- 1T-chromium disulfide: r2SCAN+rVV10 heat of formation -0.76 eV per atom
- triclinic C18H14Cl4CuN4O10 [P-1]: r2SCAN+rVV10 heat of formation -0.44 eV per atom